Simulation summary

Formula, Symmetry, System, Functional, Formation enthalpy [eV]
NiAl7, Fm-3m, "neutral V(Al) (next to 10 Al and 2 Ni), 64-atom host supercell, Al-rich regime", BEEF-vdW, 0.9